Calculated properties

- reaction Ru(EtCp)(dmpd)* → Ru(CH3C(CH)CHC(CH2)CH3)(EtCp)* + H* on Ru(0001) precovered with 3.8 NH per nm², 1.59 nm² cell, dmpd: 2,4-dimethylpentadienyl: RPBE//rev-vdW-DF2 (remark: the reactant is unbound in this method, so this means little) reaction barrier measured from the adsorbed reactant 1.49 eV